DFT results

- FeVO3 (R3c, rhombohedral): r2SCAN+U largest atomic moment 3.86 μB, magnetisation 0.00 T, lead of parallel spins over the best other order -165 meV per magnetic atom; vs lab value: FeVO3 (phase not stated): saturation moment per atom 0.03 μB (4.2 K, at 11 kG, weak net moment, vibrating coil magnetometer)
- Mg2SnGeSb4 (I-4, tetragonal), (211) face: r2SCAN surface energy 0.6 J/m²